Computed values

formula & case & theory & remark & E$_{seg}$ at the most favorable segregation site, relative to a substitutional site in bulk Rh (negative if bound) [eV] \\
\hline
F at the Σ11 (113)[1-10] symmetric tilt grain boundary in fcc Rh & one solute atom per 0.84 nm² & RPBE & the same calculation in r2SCAN missed its lab check & -0.74 \\